We ran PBEsol on InAlN2 [P-4m2, tetragonal] and found that its crystal density is 5.520 g/cm^3, its avg. NN distance rNN is 1.975 Å, its unit-cell edge length a is 3.296 Å, its lattice parameter c is 4.703 Å and its average of the 4 shortest interatomic distances from the N site is 2.030 Å. When Au3Bi2Sn [C2/m, monoclinic] is calculated with WC (remark: doubtful), the DOS within ~0.2 eV of EF is 0.389 states/eV per atom. We ran SCAN on ZnIn [C2/m, monoclinic] (remark: doubtful) and found that its average band velocity magnitude at EF is 14.69 10⁵ m/s. When In2NAs [Pmn21, orthorhombic] ((001) in-plane biaxial strain of +3.6%) is calculated with PBE, the calculated band-gap energy is 0.00 eV.